First-principles data

| crystal | symmetry | functional | result |
|---|---|---|---|
| trigonal Mg2SrPAs | #156 | PET-MAD-S 1.6 (machine-learned potential) | shear modulus (Hill average) 41.66 GPa; Young's modulus (Hill average) 97.96 GPa; elastic constant C11 107.9 GPa; elastic constant C12 25.42 GPa; elastic constant C13 23.44 GPa; elastic constant C33 93.65 GPa |
| tetragonal YSm2Mg | #99 | SevenNet-l3i5 (machine-learned potential) | shear modulus (Hill average) 13.83 GPa; Young's modulus (Hill average) 37.46 GPa; elastic constant C11 56.43 GPa; elastic constant C12 30.84 GPa; elastic constant C13 39.87 GPa; elastic constant C33 53.42 GPa |
| Y10PN | P2/m | PET-MAD-S 1.6 (machine-learned potential) | shear modulus (Hill average) 22.67 GPa; Young's modulus (Hill average) 58.12 GPa; highest zone-centre vibration of the computed cell 368.9 cm⁻¹; energy of mixing from Y5N and Y5P in the R-3m structure 25.66 meV/atom; Poisson's ratio (Hill average) 0.282; longitudinal speed of sound in a polycrystal 4.128 km/s |
| Co4Ti3Mn | Im-3m | PET-OMat-S (machine-learned potential) | shear modulus (Hill average) 74.29 GPa; Young's modulus (Hill average) 191.4 GPa; elastic constant C11 236.8 GPa; elastic constant C12 107.2 GPa; elastic constant C44 81.39 GPa; Poisson's ratio (Hill average) 0.288 |